1. S_Ni substitutional defect at the (101) twin boundary in MnP-type NiSi, substituting on the most open Ni site, one solute atom per 1.01 nm²: r2SCAN (remark: not checked against measurements; the solute relaxes over 1 Å off that site) impurity segregation energy with respect to a substitutional lattice site in bulk NiSi (negative if bound) -1.81 eV